Calculated properties

β-Si3N4(10-10) with 4.5 surface NH2 and 4.5 surface NH species per square nanometre, reaction NH2* + HCOOH → O2CH* + NH3 (surface group's replacement), surface cell area 1.32 nm² by rev-vdW-DF2//r²SCAN+rVV10 (remark: not checked against measurements) -> energy of adsorption before reaction, with negative values for bound states -0.87 eV, ΔE_rxn from the separated reactants to the separated products -0.48 eV, energy of reaction from isolated reactants to adsorbed products, before any product desorbs -0.86 eV, energy cost of desorbing the gaseous product from the surface 0.38 eV
the reaction WOBr3* → WBr3* + O* on W(110) by optB88-vdW//rev-vdW-DF2 (remark: the same calculation in rev-vdW-DF2 missed its lab check; a bond is so stretched that an adsorbate may be little more than its pieces; the barrier may be far too high, as the path may not begin at the reactant's lowest pose; no saddle, as the path falls straight to the products; a reactant or product has no intact minimum; further bonds break past the saddle) -> activation energy along the proposed path, from the adsorbed reactant 0.44 eV